[r2SCAN+rVV10] Pt2ZrS2Te4 (P3m1, #156), I_S center (site 2 of 2), 1 in 8: lattice parameter a = 3.873 angstrom, c = 17.46 angstrom, mean distance between the dopant and its 3 nearest neighbours = 2.796 angstrom, atomic volume change ΔΩ/Ω_0 = 3.700 %
[DFT (r2SCAN)] Zn3MgS2Te2 (Pm, #6), As_Te center (next to 2 Mg and 2 Zn), 12.5% As: lattice parameter a = 6.667 angstrom, b-axis lattice constant = 3.998 angstrom, c = 7.288 angstrom, mean distance between the dopant and its 4 nearest neighbours = 2.478 angstrom, atomic volume change ΔΩ/Ω_0 = -1.829 %
[DFT (r2SCAN)] D019 trititanium aluminide: lattice parameter a = 5.749 angstrom, c = 4.628 angstrom; vs experiment: a = 5.729, c = 4.574 Å (D019)
[r2SCAN+D3(BJ)] In4Ga2Te3Se3 (Cm): lattice parameter a = 20.79 angstrom, b-axis lattice constant = 4.082 angstrom, c = 9.747 angstrom
[DFT (PBEsol)] La2Co (R-3m): lattice parameter a = 4.049 angstrom, c = 17.47 angstrom, D_calc = 6.765 g/cm³, ⟨d_NN⟩ = 2.734 angstrom, avg. distance from Co to its 6 NNs = 2.734 angstrom
[DFT (r2SCAN)] AgZnGaS3 (Cm), P substituting for S (next to 1 Ag, 1 Ga and 2 Zn), 1 in 18: lattice parameter a = 12.94 angstrom, b-axis lattice constant = 3.791 angstrom, c = 5.679 angstrom, mean distance between the dopant and its 4 nearest neighbours = 2.309 angstrom, atomic volume change ΔΩ/Ω_0 = 0.092 %
[DFT (r2SCAN)] Zn8Pd (I4/mmm, #139), Ag_Zn center (next to 2 Pd and 10 Zn), 1 in 24: lattice parameter a = 8.171 angstrom, c = 3.785 angstrom, mean distance between the dopant and its 12 nearest neighbours = 2.740 angstrom, atomic volume change ΔΩ/Ω_0 = 1.052 %
[DFT (PBEsol)] Cr2MnGeTe6 (R3, #146), Co_Cr center (site 1 of 2), 1 in 6: lattice parameter a = 6.846 angstrom, c = 18.11 angstrom, mean distance between the dopant and its 6 nearest neighbours = 2.598 angstrom, atomic volume change ΔΩ/Ω_0 = -1.834 %
[DFT (r2SCAN)] Ag3TeS3 (P2_1/m, #11), P_S center (site 3 of 3), 1 in 12: lattice parameter a = 8.034 angstrom, b-axis lattice constant = 4.768 angstrom, c = 8.570 angstrom, mean distance between the dopant and its 4 nearest neighbours = 2.471 angstrom, atomic volume change ΔΩ/Ω_0 = -0.280 %
[DFT (r2SCAN)] ZrRh3Ge2 (P63/mmc), Ga substituting for Ge, 1 in 12: lattice parameter a = 4.250 angstrom, c = 11.73 angstrom, mean distance between the dopant and its 7 nearest neighbours = 2.592 angstrom, atomic volume change ΔΩ/Ω_0 = 0.015 %
[hybrid DFT (HSE06)] Ga5InN6 (C2, #5): lattice parameter a = 10.22 angstrom, b-axis lattice constant = 4.580 angstrom, c = 6.473 angstrom, D_calc = 6.320 g/cm³, ⟨d_NN⟩ = 1.961 angstrom, lattice parameter β (conventional cell) = 108.3 degrees
[DFT (r2SCAN)] ZnVHf2 (P4/mmm, #123): lattice parameter a = 3.268 angstrom, c = 6.688 angstrom